DFT results

Crystal & Space group & Case & Theory & Remark & Defect formation enthalpy ΔH$_{f}$ [eV] \\
\hline
monoclinic Li$_{2}$CaThTe$_{4}$ & P2/m & neutral V$_{Li}$ defect (site 1 of 2), 32-atom supercell, referenced to the pure elements & PET-MAD-S 1.6+D3(BJ) (machine-learned potential) & - & 2.13 \\
monoclinic SrMg$_{7}$Al$_{5}$ & Cm & neutral V$_{Mg}$ defect (next to 5 Al, 5 Mg and 2 Sr), 26-atom supercell, referenced to the pure elements & HSE & doubtful: it includes the strain energy of another functional's geometry & 0.83 \\
rhombohedral ordered Ge$_{0.5}$Si$_{0.5}$C & R3m & neutral V$_{Si}$ defect, 28-atom supercell, referenced to the pure elements & DFT-LDA & doubtful: it includes the strain energy of another functional's geometry & 4.42 \\
tetragonal MgNiSi$_{3}$ & I4mm & neutral Si$_{Mg}$ defect, 25-atom supercell, referenced to the pure elements & HSE & doubtful: it includes the strain energy of another functional's geometry & 1.49 \\
ZnGeN2 & R3m & neutral Ge vacancy, 28-atom cell, from the pure elements & LAK & doubtful: it includes the strain energy of another functional's geometry & 4.21 \\
Sr2Pd4Ga3Al & P-4m2 & neutral Sr vacancy, 40-atom cell, from the pure elements & HSE & doubtful: it includes the strain energy of another functional's geometry & 3.03 \\
cubic RuPdZnGa & F$\bar{4}$3m & neutral Zn$_{Ga}$ defect, 32-atom supercell, referenced to the pure elements & PET-OMat-S (machine-learned potential) & - & 0.58 \\
rhombohedral SrNiSi$_{2}$ & R3m & neutral V$_{Sr}$ defect, 32-atom supercell, referenced to the pure elements & PET-MAD-S 1.6 (machine-learned potential) & - & 2.55 \\
NbMo5Pt2 & P-4m2 & neutral Pt vacancy, 32-atom cell, from the pure elements & OFR2 & doubtful: it includes the strain energy of another functional's geometry & 3.63 \\
rhombohedral Ti$_{3}$Co$_{4}$Cu & R$\bar{3}$m & neutral Cu$_{Ti}$ defect (8-fold site), 32-atom supercell, referenced to the pure elements & optB88-vdW & doubtful: it includes the strain energy of another functional's geometry & 0.95 \\
monoclinic TaW$_{3}$SSe$_{7}$ & Pm & neutral V$_{Se}$ defect (site 2 of 7), 24-atom supercell, referenced to the pure elements & rev-vdW-DF2 & doubtful: it includes the strain energy of another functional's geometry & 2.95 \\
Na2NiPbO4 & P2/m & neutral H interstitial, 32-atom cell, from the pure elements & HSE & doubtful: it includes the strain energy of another functional's geometry & 0.57 \\
monoclinic PdHF$_{6}$ & C2/m & neutral V$_{F}$ defect (2-fold site), 32-atom supercell, referenced to the pure elements & rVV10 & - & 2.40 \\
monoclinic ordered InP$_{0.75}$As$_{0.25}$ & Pm & neutral V$_{P}$ defect (site 1 of 6), 32-atom supercell, referenced to the pure elements & GGA-PBEsol & - & 2.32 \\
triclinic Ga$_{6}$P$_{2}$AsSb$_{3}$ & P1 & neutral V$_{P}$ defect (site 2 of 2), 24-atom supercell, referenced to the pure elements & HSE & doubtful: it includes the strain energy of another functional's geometry & 3.15 \\
tetragonal Y$_{3}$Si$_{2}$ & P4/mbm & neutral V$_{Si}$ defect, 30-atom host supercell, Y-rich regime & MACE-MPA-0 (machine-learned potential) & - & 0.69 \\
hexagonal Pd$_{5}$AgSn$_{3}$ & P6$_{3}$/mcm & neutral V$_{Pd}$ defect (11-fold site), 36-atom supercell, referenced to the pure elements & GGA-PBEsol & - & 0.78 \\
Sb$_{2}$SeTe$_{2}$ & - & neutral Te$_{Sb}$ defect (next to 2 Se and 4 Te) in a sheet, 20-atom supercell, referenced to the pure elements & r²SCAN & - & 1.14 \\
MnCo5Ga6 & Immm & neutral Mn-on-Co antisite (site 1 of 3), 24-atom cell, from the pure elements & GGA-PBEsol & - & 0.46 \\
In3Sn5 & Pmmm & neutral Sn interstitial, 32-atom cell, Sn-rich & GGA-PBEsol & - & 1.00 \\
orthorhombic In$_{2}$Al$_{2}$PAs$_{3}$ & Amm2 & neutral Al$_{i}$ defect, 32-atom supercell, referenced to the pure elements & HSE & doubtful: it includes the strain energy of another functional's geometry & 3.76 \\
Nb2CP & P63/mmc & neutral P vacancy, 32-atom cell, from the pure elements & PET-OMat-S (machine-learned potential) & - & 1.93 \\
In2Ga5P4As3 & Cm & neutral Ga vacancy (site 4 of 5), 28-atom cell, from the pure elements & DFT-LDA & doubtful: it includes the strain energy of another functional's geometry & 4.04 \\
hexagonal SrMgCu$_{2}$ & P6$_{3}$/mmc & neutral Cu$_{i}$ defect, 32-atom supercell, referenced to the pure elements & HSE & doubtful: it includes the strain energy of another functional's geometry & 0.87 \\
B2 YIn & Pm-3m & neutral C interstitial, 32-atom cell, Y-rich & BEEF-vdW & doubtful: it includes the strain energy of another functional's geometry & 0.57 \\
tetragonal TaIr$_{2}$Cu & P4/mmm & neutral V$_{Cu}$ defect, 32-atom supercell, referenced to the pure elements & GGA-PBEsol & - & 1.84 \\
rhombohedral GaAl$_{6}$P$_{4}$As$_{3}$ & R3m & neutral Ga$_{P}$ defect (site 4 of 4), 42-atom supercell, referenced to the pure elements & DFT-LDA & doubtful: it includes the strain energy of another functional's geometry & 3.37 \\
tetragonal Sr$_{2}$Au$_{4}$AgSn$_{3}$ & P$\bar{4}$m2 & neutral V$_{Sr}$ defect, 30-atom supercell, referenced to the pure elements & GGA-PBEsol & - & 3.33 \\
Nb2Mn3Pt & R-3m & neutral Pt-on-Nb antisite, 24-atom cell, from the pure elements & HSE & doubtful: it includes the strain energy of another functional's geometry & -0.24 \\
tetragonal LaIrSiP & P4/nmm & neutral V$_{P}$ defect, 32-atom supercell, referenced to the pure elements & DFT-LDA & doubtful: it includes the strain energy of another functional's geometry & 1.94 \\
cubic Mn$_{6}$FeGaN$_{2}$ & Fm$\bar{3}$m & neutral Ga$_{Mn}$ defect, 40-atom supercell, referenced to the pure elements & PET-OMat-S (machine-learned potential) & - & 1.82 \\
monoclinic Na$_{2}$CaZn$_{2}$O$_{4}$ & C2/m & neutral Zn$_{i}$ defect, 27-atom supercell, referenced to the pure elements & GGA-PBEsol & - & 1.85 \\